Compound, System, Theory, Remark, Result
free pair of neutral fluorine and yttrium atoms, "lowest electronic state found, relative to the separate atoms", scalar-relativistic LDA, not checked against measurements, pair potential V(r) at r = 1.6 Å -6.284 eV
transition state of the gas-phase abstraction Pt(CH3)3Cp + H → Pt(CH2)(CH3)2Cp + H2, doublet path, ωB97X-D3(BJ), -, abs(ν_imag) 1453 cm⁻¹; Hirshfeld charge of the first reactant fragment 0.06 e; integrated spin density on the atoms of reactant 1 0.59
amorphous oxide of In and Ga in the atomic ratio 1:5, "In atom (neighbours O at 2.08, 2.09, 2.10, 2.22 and 2.38 Å; nearest metal Ga at 2.92 Å; 2.24 Å from the defect) at an O vacancy (charge +1; the missing O was bonded to 2 In and 2 Ga; nearest metals Ga at 2.1 Å, In at 2.2 Å, In at 2.2 Å, Ga at 2.6 Å and Ga at 3.1 Å)", r2SCAN, not checked against measurements; a learned potential made the glass; this method's Ga and In couplings were 30 to 70% too small in two measured radicals; the isotropic part lacks core polarization; this form is never the stable one in HSE06, A_iso(¹¹⁵In) 1289 MHz; ¹¹⁵In hyperfine interaction along the principal axis of weakest coupling 1243 MHz; ¹¹⁵In hyperfine coupling tensor principal component (intermediate in magnitude) 1249 MHz; principal hyperfine parameter Aii of ¹¹⁵In (largest in magnitude) 1376 MHz
wurtzite AlN with 41.7% Er on the cation sublattice, "stress-free, one quasi-random Al28Er20N48 cell, single domain", HSE06, not checked against measurements, "e33 2.22 C/m2; e31 -0.73 C/m2; e15 -0.33 C/m2; effective piezoelectric stress coefficient e31,f of a clamped film -2.11 C/m2"